First-principles data

compound  space group  method  bulk modulus K [GPa]
Au1 Cu1 Zr4  Cmmm, #65  MACE-MPA-0 (machine-learned potential)  118